First-principles data

PBEsol predicts that RuSc7N8 (space group P4/mmm) (far pair) has a density of states within about 0.4 eV of the Fermi level of 0.247 states/eV per atom, a spin polarisation near the Fermi level of -15.54 %, a net spin moment of the cell of 1.544 μB, a largest spin moment on one atom of 0.503 μB and an interaction energy of the pair (negative for attraction) of 0.556 eV.
r2SCAN predicts that CuIrS2 (space group P2/m) has a formation energy of -0.35 eV/atom.